Computed values

PET-OMat-S (machine-learned potential) run on CsCl-type RuAl, Re(Ru), 1 in 16 finished: substitutional energy = 1.13 eV
mBEEF run on BaHAt(100) surface [P4/nmm], 9.4 Å film (remark: doubtful: it includes the strain energy of another functional's geometry) finished: surface energy γ = 0.30 J/m²
TM run on anti-rutile Ti2N, Hf(Ti), 25% Hf finished: density of states within about 0.4 eV of the Fermi energy = 0.489 states/eV per atom
DFT (r2SCAN) run on PdZrWSe6, Sb(Se) (site 4 of 6) in a sheet, 1 in 18 finished: substitutional energy = 0.61 eV
DFT-PBEsol run on Ir2Co3 [I4/mmm] finished: speed of sound (shear waves, polycrystal) = 3.227 km/s, Θ_D (elastic) = 466.3 K
MACE-MPA-0 (machine-learned potential) run on Zr5Al3 [Fmmm] finished: Θ_D (elastic) = 343.3 K
DFT (r2SCAN) run on CuCN2 [Cmcm] (remark: doubtful: it includes the strain energy of another functional's geometry) finished: formation energy per atom = 0.26 eV atom⁻¹
BEEF-vdW run on Zr2PbC MAX phase, neutral Zr(Pb), 32-atom cell, from the pure elements (remark: doubtful: it includes the strain energy of another functional's geometry) finished: E_form = 1.19 eV
DFT (LDA) run on Mg2CdS2Se [Cmc21], Au(Mg), 1 in 12 (remark: doubtful: it includes the strain energy of another functional's geometry) finished: substitutional energy = 4.08 eV
GFN1-xTB (tight binding) run on ZrTaMo2S8 [P-6m2], neutral Va(S) (site 3 of 4), 36-atom cell (remark: doubtful: it relaxed to a cell whose proportions differ from the given one's by over 8%) finished: density of states within about 0.4 eV of the Fermi energy = 0.384 states/eV per atom
SCAN+rVV10 run on IrInO4 [P2/c] finished: density of states within about 0.4 eV of the Fermi energy = 0.683 states/eV per atom
DFT-PBEsol run on BaPd6Si4 [P-6m2], neutral Va(Si) (9-fold site), 33-atom cell finished: density of states within about 0.4 eV of the Fermi energy = 0.405 states/eV per atom